[GGA-PBEsol] RbLiZnSe2 (space group I-4m2): shear modulus (Hill average) = 17.85 GPa, Young's modulus (Hill average) = 44.29 GPa, elastic constant C11 = 68.62 GPa, elastic constant C12 = 9.32 GPa, elastic constant C13 = 15.01 GPa
[AM05] CoIn2 (space group P4/mmm): density of states within about 0.2 eV of the Fermi level = 0.679 states/eV per atom, mean Fermi velocity = 4.772 10⁵ m/s
[r²SCAN] Cu2InBTe2Se2 (space group P1): calculated band gap = 0.88 eV
[MACE-MPA-0 (machine-learned potential)] Li4OBrI (space group I4mm): shear modulus (Hill average) = 15.51 GPa, Young's modulus (Hill average) = 37.34 GPa, elastic constant C11 = 65.84 GPa, elastic constant C12 = 14.55 GPa, elastic constant C13 = 12.51 GPa, elastic constant C33 = 17.42 GPa
[HSE] ordered Sn1.5GeSi0.5N4 (space group R3m), at 1.5 GPa: calculated smallest direct gap = 2.068 eV
[HSE] MnOZr3 (space group Pm-3m), -2% axial strain in the [110] direction: lowest optical phonon at the zone centre (negative if imaginary) = 154.8 cm⁻¹
[GGA-PBEsol] Li2Sr2PBi (space group P-6m2): elastic Debye temperature = 281.3 K
[r²SCAN] ZrWCoSi2 (space group I-4m2), +3% biaxial strain in the (110) plane (remark: without LO-TO splitting): highest zone-center phonon frequency = 452 cm-1
[rVV10] MoTe4Ti (space group Pmmn): formation energy = -0.31 eV/atom
[LDA] O7Si2SrZr (space group C2), (001) biaxial strain, ε∥ = +2%, ε⊥ = 0: calculated smallest direct gap = 4.421 eV
[GGA-PBEsol] wurtzite-kesterite Cu2S4SiZn, +2.4% biaxial strain parallel to (100): lowest optical phonon at the zone centre (negative if imaginary) = 68.87 cm⁻¹, mean electronic relative permittivity = 7.809, long-wavelength refractive index (mean over directions) = 2.795
[HSE06+D3(BJ)] HfS4V (space group P2/m): lowest optical phonon at the zone centre (negative if imaginary) = -39.37 cm⁻¹
[rVV10] BrI2 (space group C2), +3% strain along [010], no Poisson relaxation: energy relative to the unstrained cell = 1.601 meV/atom, uniaxial stress, positive in tension = 0.410 GPa
[r²SCAN] YZrCu2Al2 (space group P-6m2), on the lattice of YZrCu2Ga2: lowest optical phonon at the zone centre (negative if imaginary) = 88.34 cm⁻¹
[r2SCAN+D3(BJ)-ATM] TaAg2Cu3 (space group P4mm), at 16 GPa: density of states within about 0.2 eV of the Fermi level = 0.463 states/eV per atom
[PBEsol on HSE06 bands + SOC] IrRbSe2 (space group R-3m): electron mobility at 300 K (mean over directions) = 208.1 cm²/(V s), electron mobility at 300 K (in the basal plane) = 259.8 cm²/(V s), electron mobility at 300 K (along c) = 104.8 cm²/(V s), hole mobility at 300 K (mean over directions) = 22.75 cm²/(V s), hole mobility at 300 K (in the basal plane) = 29.59 cm²/(V s), hole mobility at 300 K (along c) = 9.062 cm²/(V s)